Simulation summary

Crystal & System & Method & Remark & Adsorption energy penalty vs. the clean surface (positive = weaker binding) [eV] \\
\hline
O adatom on Mo(110) at an initial EtCp coverage of 2.3 nm⁻² & surface cell area 1.75 nm² & r²SCAN+rVV10//rev-vdW-DF2 & the same calculation in rev-vdW-DF2 missed its lab check on clean surfaces; the clean surface's cell may differ in width & -0.09 \\
N2H4 on Cp-precovered Rh(111) (1.3 Cp/nm²) & surface cell area 1.57 nm² & optB88-vdW//rev-vdW-DF2 & the same calculation in rev-vdW-DF2 missed its lab check on clean surfaces; the clean surface's cell may differ in width & 0.26 \\
SiH3SiH2 on the Si-terminated CoSi2(111) surface bearing 0.7 1,4-diisopropyl-1,4-diazabutadiene ligands per nm² & 1.49 nm² cell, iPr-dad: 1,4-diisopropyl-1,4-diazabutadiene & rev-vdW-DF2 & this method missed its lab check on clean surfaces; a bond is so stretched that an adsorbate may be little more than its pieces; the clean surface was searched harder than the layer; the clean surface's cell may differ in width & 0.23 \\
HCOOH adsorbed on Ir(111) precovered with 1.9 hfac per nm² & 1.61 nm² cell, hfac: hexafluoroacetylacetonate & rev-vdW-DF2 & this method missed its lab check on clean surfaces; the clean surface's cell may differ in width & -0.01 \\
CH3OH adsorbed on Ru(10-15) precovered with 0.6 cymene per nm² & 1.69 nm² cell, cymene: p-cymene & r²SCAN+rVV10//rev-vdW-DF2 & the same calculation in rev-vdW-DF2 missed its lab check on clean surfaces; the search may have missed a lower arrangement of the layer; the clean surface's cell may differ in width & 0.12 \\
Ni(CH2CHCH2)2 on the Ni/Si-terminated (111) surface of NiSi at an initial N(CH3)2 coverage of 2.6 nm⁻² & surface cell area 1.16 nm² & optB88-vdW//rev-vdW-DF2 & the same calculation in rev-vdW-DF2 missed its lab check on clean surfaces; the layer rearranges into a higher form than its reference, and a lower one may exist; it binds differently on the clean surface & 1.57 \\